With r2SCAN, we obtain for Mn_Ga-Ca_Ga in GaN (total magnetization (μB): 4 for q = -1, 5 for q = -2) (remark: the pair isn't bound at some charges; such values missed their lab check) an emission linewidth at 0 K for hole capture by the -2 charge state of 0.42 eV.